First-principles data

compound; space group; functional; result
WCr22C6; Fm-3m; r2SCAN; "shortest Cr–C distance 2.13 angstrom; shortest Cr–Cr distance 2.38 angstrom; shortest W–Cr distance 2.60 angstrom"
titanium molybdenum selenide Ti₄MoSe₄; I4/m; r2SCAN; "⟨q_Bader⟩(Ti) 1.30 e; ⟨q_Bader⟩(Mo) -0.26 e; ⟨q_Bader⟩(Se) -1.23 e"
MgRu₂Al₂ intermetallic; P4/mbm; r2SCAN; mean atomic volume 15 Å3/atom
Ca₂Pt₄InGa₃ intermetallic; P4̄m2; r2SCAN; "ε2^inter(3 eV) 7.3; ε2^inter(5 eV) 6.6"